With r2SCAN+U, we obtain for Sr₂CoO₃Cl (P2₁/m) a valence-band separation E_v1 − E_v2 within the VBM spin channel of 0.01 eV.
With r2SCAN+rVV10, we obtain for K₂NaBiBr₆ (P2₁/c) an energy separation between the two highest valence bands of 0.00 eV.
Calculations on Sr₂Ac₃PaN₆ (C2/m) with r2SCAN+SOC yield a spin splitting ΔE_VB of 0.00 meV, a valence-band spin-splitting coefficient α of 0.00 eV Å, an energy separation of the spin-split conduction bands of 0.00 meV and a linear spin-splitting coefficient of the conduction band of 0.00 eV Å.
Calculations on NaFe(SO4)F·2H2O (P21/m) with r2SCAN+U yield a maximum local spin magnetic moment μ_spin within a sphere of 3.44 Bohr magnetons, an average spin splitting in the highest 1 eV of occupied states of 0.001 eV, an average spin splitting within 1 eV above the conduction band minimum of 0.004 eV and a min E(other magnetic orders) − min E(altermagnetic orders) of 0.0 meV per magnetic atom.
Calculations on Li₂MnCl₆ (P2₁/c) with r2SCAN+U yield an average Li Bader charge of 0.92 e, an average Mn Bader charge of 1.67 e and an average Cl Bader charge of -0.58 e.
With r2SCAN meta-GGA, we obtain for strontium hydroxide iodide (Sr(OH)I) (C2/m) an electron occupation of the 2p subshell per oxygen atom of 5.2, an occupied O 2p band centre relative to the VBM of -2.41 eV, an electron occupation of the 1s subshell per hydrogen atom of 0.3, an occupied H 1s band centre relative to the VBM of -5.12 eV, an electron occupation of the 5p subshell per iodine atom of 5.7 and an occupied I 5p band centre relative to the VBM of -0.97 eV.
With r2SCAN+rVV10, we obtain for the 119Sn Mössbauer spectrum of K2BeSnSe4 (I-4) a Sn isomer shift relative to CaSnO₃ or SnO₂ of 1.62 mm/s, a quadrupole splitting ΔE_Q of Sn of -0.50 mm/s, a principal component of the electric field gradient at the tin site of 6.04 ×10²¹ V/m² and a η_Q(Sn) of 0.00.
With r2SCAN meta-GGA, we obtain for Ti4Pd2Zn (R-3m) an electron occupation of the 3d subshell per titanium atom of 3.0, a normalized first moment of the occupied Ti 3d projected density of states about E_F of -1.46 eV, an electron occupation of the 4d subshell per palladium atom of 9.2, a normalized first moment of the occupied Pd 4d projected density of states about E_F of -3.94 eV, an electron occupation of the 3d subshell per zinc atom of 10 and a normalized first moment of the occupied Zn 3d projected density of states about E_F of -7.24 eV.
With r2SCAN+SOC, we obtain for Cr3S4 (Fd-3m) a μ₀M_spin of 0.92 T.
Calculations on Mn₆C₂N (P3̄1m) with r2SCAN meta-GGA yield a plasma frequency of 3.19 eV, a r.m.s. Fermi speed of 2.75 ×10⁵ m/s, an interconnect figure of merit ρλ of 15.0 ×10⁻¹⁶ Ω m², a min. plasma freq. of 3.14 eV, a maximum plasma frequency of 3.28 eV and an electrical resistivity times electron mean free path (ρ·λ) for transport along the best axis of 13.0 ×10⁻¹⁶ Ω m².
With r2SCAN+rVV10, we obtain for silicon tetrafluoride (SiF₄) (I4̄3m) a density of states effective mass for electrons of 0.64 m0, a N_c at 300 K of 1.3e+19 cm⁻³, an effective hole mass of 5.4 m0, a m_dh* of 11 m0, an effective density of states in the valence band at 300 K of 8.9e+20 cm⁻³ and an energy separation between the two highest valence bands of 0.00 eV.
With r2SCAN+rVV10 shifted to the HSE06 gap, we obtain for K₅AgO₂Cl₂ (Cmmm) a photon energy at which the direct absorption coefficient reaches 1 μm⁻¹ of 4.12 eV, a calculated offset of the absorption onset above the band gap of 0.81 eV, a photon energy at which the direct absorption coefficient reaches 10 μm⁻¹ of 4.89 eV, an α at 589 nm (direct transitions only) of 0.00 per μm and a photovoltaic efficiency limit of a 0.5 μm film from direct optical transitions of 0.1 %.